{"compound": "low-density a-InGaZnO4 (ρ = 4.75 g/cm³)", "system": "O atom (bonded to 2 In and 1 Ga; 2.97 Å from the defect) at an O vacancy holding one H (charge +1; as H on metal; the missing O was bonded to 2 In and 1 Ga; nearest metals Ga at 1.9 Å, In at 2.1 Å, In at 2.5 Å, Ga at 3.3 Å and In at 3.7 Å)", "method": "r²SCAN", "remark": "not checked against measurements; a learned potential made the glass; without the cell's charged background, about 0.2 eV higher per unit of positive charge; with the core hole its sign may differ", "O 1s BE shift (initial state only) vs. mean O BE of the defect-free film [eV]": 0.41, "change in the atom's initial-state O 1s binding energy on introducing the defect [eV]": 0.43}